First-principles data

the (010) orthorhombic W3Nb2 surface (Fmmm, No. 69) (9.1 Å thin film) was studied in GGA-PBE, where its surface energy γ equals 2.79 J/m2.

The (010) surface of Cu2SnS3 (Cc) (5.8 Å film) was studied in PET-OMAD-S (machine-learned potential), where its surface energy γ equals 0.45 J/m2.

the (001) monoclinic ordered NiGe0.5Si0.5 surface (P2_1/m, No. 11) (11.3 Å thin film) was studied in GGA-PBEsol, where its surface energy γ equals 1.65 J/m2.

Within EAM (force field), the (110) tetragonal Ni2Fe3 surface (I4/mmm, No. 139) (3.5 Å thin film) is found to have a surface energy γ of 1.68 J/m2.

The (110) surface of MnFePtGa (F-43m) (8.5 Å film) was studied in GGA-PBE, where its surface energy γ equals 1.60 J/m2.

The (10-10) surface of MnNbC2 (P63/mmc) (12.2 Å film) was studied in GGA-PBE (remark: doubtful: it includes the strain energy of another functional's geometry), where its surface energy γ equals 2.03 J/m2.

Within optB86b-vdW, the (11-20) α-AlNaO2 surface (R-3m, No. 166) (5.7 Å thin film) (remark: doubtful: it includes the strain energy of another functional's geometry) is found to have a surface energy γ of 1.53 J/m2.

The (11-20) surface of InAlSb2 (R3m) (6.7 Å film) was studied in GGA-PBEsol, where its surface energy γ equals 0.57 J/m2.